First-principles data

- Ti$_5$NbZn$_6$ in Immm, no. 71: MACE-MPA-0 (machine-learned potential) formation energy -0.18 eV atom⁻¹